Computed values

When the titanium interstitial (Tiᵢ) in bixbyite lanthanum oxide is calculated with r2SCAN meta-GGA (remark: may be far off, from a poor partition), the Bader charge of the Ti atom in charge state +4 is 2.13 e, the Bader charge of the Ti atom in charge state +3 is 1.88 e, the Bader charge of the Ti atom in charge state +2 is 1.59 e, the Bader charge of the Ti atom in charge state +1 is 1.17 e and the Bader charge of the Ti atom in charge state 0 is 1.18 e. We ran r2SCAN+rVV10 on a top Ti atom (originally bonded to 4 O and 2 F) carrying 3 Me2amd (the surface has 3 F fewer; Me2amd = N,N'-dimethylacetamidinate) on fluorinated anatase TiO2(101), with 10.3 F per nm² (1.16 nm² cell) (remark: a state may be metastable; crowded by its periodic images) and found that its Bader charge of the Ti atom is 2.21 e, its total Bader charge of the ligands is -1.18 e, its displacement of the Ti atom toward the vacuum is 2.44 angstrom, its shortest bond distance from the Ti atom to the surface is 2.06 angstrom and its residual coordination number of the Ti atom to the surface is 1. When the titanium interstitial (Tiᵢ) in CdI2-type hafnium disulfide is calculated with r2SCAN+rVV10, the Bader charge of the Ti atom in charge state +3 is 1.77 e, the Bader charge of the Ti atom in charge state +2 is 1.59 e and the Bader charge of the Ti atom in charge state +1 is 1.53 e.